DFT results

Crystal & Symmetry & Case & Theory & Remark & Result \\
\hline
orthorhombic TiCaO$_{3}$ & - & Ca vacancy (VCa) & r²SCAN with HSE06 band edges & By its imaginary polar vibration the perfect crystal would distort at 0 K, and these numbers are for the undistorted form & no. of unpaired electrons for defect charge +4 0.00; no. of unpaired electrons for defect charge +3 1; no. of unpaired electrons for defect charge +2 0.00; no. of unpaired electrons for defect charge -2 0.00 \\
Cu$_{2}$BaGeS$_{4}$ & P3$_{1}$21, no. 152 & Ba vacancy (VBa) & r²SCAN with HSE06 band edges & further charges may be stable & no. of unpaired electrons for defect charge -1 1; no. of unpaired electrons for defect charge -2 0.00 \\
ErNaS$_{2}$ & R$\bar{3}$m, no. 166 & Na vacancy (VNa) & r²SCAN with HSE06 band edges & further charges may be stable & no. of unpaired electrons for defect charge +1 0.00; no. of unpaired electrons for defect charge 0 1; no. of unpaired electrons for defect charge -1 0.00 \\
Be$_{5}$Te$_{3}$Se$_{2}$ & I$\bar{4}$m2, no. 119 & Co atom occupying a Be lattice site (CoBe), 4e site (0, 0, 0.2) & r²SCAN with HSE06 band edges & further charges may be stable & no. of unpaired electrons for defect charge 0 3; no. of unpaired electrons for defect charge -1 2 \\
Pd$_{3}$Ta$_{2}$Se$_{8}$ & Pbam, no. 55 & Pd vacancy (VPd), site 2a: 0 0 0 & r²SCAN with HSE06 band edges & - & no. of unpaired electrons for defect charge +2 0.00; no. of unpaired electrons for defect charge +1 1; no. of unpaired electrons for defect charge -1 1 \\
Y$_{4}$Si$_{2}$O$_{7}$S$_{3}$ & I4$_{1}$/amd, no. 141 & Mg atom occupying an Y lattice site (MgY), 16h site at (0, 0.01, 0.34) & r²SCAN with HSE06 band edges & further charges may be stable & no. of unpaired electrons for defect charge 0 1; no. of unpaired electrons for defect charge -1 0.00 \\
VGaO$_{4}$ & C2/m, no. 12 & vanadium interstitial & r²SCAN with HSE06 band edges & further charges may be stable & no. of unpaired electrons for defect charge +5 0.00; no. of unpaired electrons for defect charge +4 1; no. of unpaired electrons for defect charge +3 2; no. of unpaired electrons for defect charge +2 3; no. of unpaired electrons for defect charge 0 5; no. of unpaired electrons for defect charge -1 4 \\
CaGe$_{2}$O$_{5}$ & P$\bar{1}$, no. 2 & Sb atom occupying a Ge lattice site (SbGe), at (0, 0, 0.5) on the 1b Wyckoff position & r²SCAN with HSE06 band edges & - & no. of unpaired electrons for defect charge +1 0.00; no. of unpaired electrons for defect charge 0 1; no. of unpaired electrons for defect charge -1 0.00 \\